Computed values

Cu4Ti3O8 (space group R-3m)
functional: HSE06
enthalpy of formation: -2.02 eV/atom